Calculated properties

CoSi<sub>2</sub> (Fm-3m, no. 225), (111) cleavage with As replacing Si atoms at the fracture plane, fluorite lattice, As sheet at 2.05 per nm² = 1 per 4 2D primitive cells, neutral cell, interplanar spacing at the cut 1.53 Å, Si termination on both cleaved faces | PBEsol on rescaled r2SCAN geometries (remark: not checked against measurements) | change in the relaxed work of separation per As atom (its segregation energy from the crystal to the new surface, negative if it embrittles): -1.31 eV | relative change in the relaxed work of separation (from the pure crystal's): -12.5 % | relaxed work of separation (both faces together): 2.99 J/m²